{"formula": "Ga2CS", "sg": "R3m", "xc": "DFT (PBE)", "theoretical electronic band gap [eV]": 0.93}
{"formula": "LaAsS3", "sg": "P21/m", "xc": "PET-MAD-S 1.6 (machine-learned potential)", "remark": "without LO-TO splitting", "highest Γ-point phonon frequency [cm-1]": 390}
{"formula": "Hf2Ti3N5", "sg": "C2/m", "case": "(001) in-plane biaxial strain of -1%", "xc": "DFT (r2SCAN)", "DOS near E_F (about ±0.2 eV) [states/eV per atom]": 0.395, "strain-induced change in total energy [meV/atom]": 3.955, "average of the two in-plane principal stresses (tension taken as positive) [GPa]": -5.852}
{"formula": "Ge5SiN8", "sg": "I-4", "case": "-3% biaxial strain in the (100) plane", "xc": "DFT (PBEsol)", "theoretical minimum direct band gap [eV]": 2.418}
{"formula": "Co3RhAl4", "sg": "Im-3m", "xc": "DFT (r2SCAN)", "atomic volume [Å³/atom]": 11.8}
{"formula": "RbK5Cl6", "sg": "C2/m", "case": "(100) in-plane biaxial strain of +1.5%", "xc": "DFT (PBEsol)", "a [angstrom]": 7.618, "b-axis lattice constant [angstrom]": 13.56, "c-axis lattice parameter [angstrom]": 7.830, "calculated density [g/cc]": 2.157, "nearest-neighbor distance averaged over all atoms [angstrom]": 3.125, "shortest Cl–neighbor distance in the first coordination shell [angstrom]": 3.100}
{"formula": "BaCaTiSnO6", "sg": "I-4", "xc": "SevenNet-0 (machine-learned potential)", "lowest zone-centre optic mode frequency (negative when imaginary) [cm-1]": -85.39}
{"formula": "SrGaAl2Si", "sg": "P-3m1", "xc": "r2SCAN+SOC", "theoretical electronic band gap [eV]": 0.00}